First-principles data

DFT (LDA) gives indium and niobium co-doped ZrO2, monoclinic P21/c polymorph, 12.5% and 12.5% of cation sites respectively (stress-free, one quasi-random Zr24In4Nb4O64 cell) (remark: not checked against measurements) a mean optical dielectric constant of 5.47.